Computed values

PBEsol gives C diffusion along the (21-31) twin boundary in hcp Ru (remark: the same calculation in r2SCAN missed its lab check) a substitutional carbon energy relative to the most stable carbon state there of 1.52 eV and a relative energy of interstitial C, referenced to the most stable C state there of 0.00 eV.